| crystal | case | functional | remark | result |
|---|---|---|---|---|
| gaseous AlCpCl | name: chloro(cyclopentadienyl)aluminium | ωB97X-D3(BJ) | - | zero-point energy 2.339 eV |
| gaseous Ti(SiCl3)Cl3⁻ | doublet, anion of: trichloro(trichlorosilyl)titanium | ωB97X-D3(BJ) | - | zero-point energy 0.252 eV; lowest harmonic wavenumber 7 cm-1; highest harmonic wavenumber 544 cm-1 |
| gaseous SnF3 | name: tin trifluoride | ωB97X-D3(BJ) | - | zero-point energy 0.148 eV |
| gaseous BH3(NMe3)⁺ | doublet, cation of: trihydrido(trimethylamine)boron | ωB97X-D3(BJ) | - | zero-point energy 4.165 eV |
| gaseous AlCl3(thf)⁻ | doublet, in loosely held pieces, anion of: trichloro(tetrahydrofuran)aluminium | ωB97X-D3(BJ) | the ion is at best metastable | zero-point energy 3.347 eV |
| gaseous Sc(OMe)⁺ | doublet, cation of: methoxoscandium | ωB97X-D3(BJ) | - | zero-point energy 1.137 eV; lowest harmonic wavenumber 163 cm-1; highest harmonic wavenumber 3155 cm-1 |
| gaseous GaEt | name: ethylgallium | ωB97X-D3(BJ) | - | zero-point energy 1.722 eV; lowest harmonic wavenumber 134 cm-1; highest harmonic wavenumber 3097 cm-1 |
| gaseous Se(NHMe)2⁻ | doublet, in loosely held pieces, anion of: bis(methylamido)selenium | ωB97X-D3(BJ) | the ion is at best metastable | zero-point energy 2.850 eV |
| gaseous ZrCl(NH2)2⁺ | singlet, cation of: diamidochlorozirconium | ωB97X-D3(BJ) | - | zero-point energy 1.407 eV; lowest harmonic wavenumber 68 cm-1; highest harmonic wavenumber 3597 cm-1 |
| gaseous ZrCl2(NEtMe)⁺ | singlet, rearranged, cation of: dichloro(ethylmethylamido)zirconium | ωB97X-D3(BJ) | - | zero-point energy 3.091 eV |
| gaseous InMe2(SH)⁺ | doublet, cation of: dimethyl(sulfanyl)indium | ωB97X-D3(BJ) | - | zero-point energy 2.183 eV |
| gaseous SeCl(NHMe) | name: chloro(methylamido)selenium | ωB97X-D3(BJ) | - | zero-point energy 1.542 eV; lowest harmonic wavenumber 113 cm-1; highest harmonic wavenumber 3602 cm-1 |
| gaseous SnH2I⁺ | singlet, cation of: dihydridoiodotin | ωB97X-D3(BJ) | - | zero-point energy 0.374 eV |
| gaseous Sn(OtBu)2⁻ | doublet, anion of: bis(tert-butoxo)tin | ωB97X-D3(BJ) | - | zero-point energy 6.801 eV |
| gaseous Nb(NtBu)Cl3⁻ | doublet, anion of: (tert-butylimido)trichloroniobium | ωB97X-D3(BJ) | - | zero-point energy 3.531 eV |
| gaseous TaH4⁻ | triplet, anion of: tantalum tetrahydride | ωB97X-D3(BJ) | - | zero-point energy 0.544 eV; lowest harmonic wavenumber 397 cm-1; highest harmonic wavenumber 1681 cm-1 |
| gaseous SnF3Cl⁺ | doublet, cation of: chlorotrifluorotin | ωB97X-D3(BJ) | - | zero-point energy 0.188 eV; lowest harmonic wavenumber 51 cm-1; highest harmonic wavenumber 746 cm-1 |
| gaseous TeCl | name: tellurium monochloride | ωB97X-D3(BJ) | - | zero-point energy 0.025 eV; harmonic wavenumber 408 cm-1 |
| gaseous PtOF | name: fluorooxoplatinum | ωB97X-D3(BJ) | a ground state's spin is unsure | zero-point energy 0.116 eV |
| gaseous ReO3(OMe)⁻ | doublet, anion of: methoxotrioxorhenium | ωB97X-D3(BJ) | - | zero-point energy 1.379 eV |
| gaseous Si(nBu)F2⁺ | singlet, cation of: butyldifluorosilicon | ωB97X-D3(BJ) | - | zero-point energy 3.530 eV |
| gaseous MgCl(OEt)⁺ | doublet, cation of: chloro(ethoxo)magnesium | ωB97X-D3(BJ) | - | zero-point energy 1.833 eV |
| gaseous SeF4⁻ | doublet, anion of: selenium tetrafluoride | ωB97X-D3(BJ) | - | zero-point energy 0.183 eV; lowest harmonic wavenumber 120 cm-1; highest harmonic wavenumber 544 cm-1 |
| gaseous SiMe3(Me-amd) | name: (N,N'-dimethylacetamidinato)trimethylsilane | ωB97X-D3(BJ) | - | zero-point energy 6.661 eV |
| gaseous NbCl4⁺ | singlet, cation of: niobium tetrachloride | ωB97X-D3(BJ) | - | zero-point energy 0.166 eV; lowest harmonic wavenumber 126 cm-1; highest harmonic wavenumber 523 cm-1 |
| gaseous POBr2⁻ | singlet, anion of: dibromooxophosphorus | ωB97X-D3(BJ) | - | zero-point energy 0.153 eV |
| gaseous BrO2⁺ | singlet, cation of: bromine dioxide | ωB97X-D3(BJ) | - | zero-point energy 0.125 eV |
| gaseous W(NO) | name: nitrosyltungsten | ωB97X-D3(BJ) | a ground state's spin is unsure | zero-point energy 0.187 eV |
| gaseous SiCl3(NMe2) | name: trichloro(dimethylamino)silane | ωB97X-D3(BJ) | - | zero-point energy 2.433 eV |
| gaseous IrI3 | name: iridium triiodide | ωB97X-D3(BJ) | a ground state's spin is unsure | zero-point energy 0.054 eV |
| gaseous InH3(NMe3)⁻ | doublet, in loosely held pieces, anion of: trihydrido(trimethylamine)indium | ωB97X-D3(BJ) | the ion is at best metastable | zero-point energy 3.727 eV |
| gaseous Hdmpd | name: 2,4-dimethyl-1,3-pentadiene | ωB97X-D3(BJ) | - | zero-point energy 4.643 eV |